- interstitial sulfur just below the Al/Ru-terminated (110) surface of RuAl, 1.3 S atoms/nm², lowest-energy site 2.15–4.3 Å below the surface: rev-vdW-DF2 (remark: metastable, as a structure with a displaced host atom lies lower) lowest of three vibrational eigenfrequencies with only the S atom free to move 397 cm^-1, S vibrational frequency (second highest of three modes, frozen lattice) 414 cm^-1, S vibrational frequency (highest of three modes, frozen lattice) 471 cm^-1